Task: estimate the r2SCAN result for N diffusing along the Σ11 (113)[1-10] STGB of fcc Rh (remark: this method missed its lab check).
Answer: segregation energy, E$_{seg}$, with respect to the most stable bulk site in Rh (negative for attraction) -0.52 eV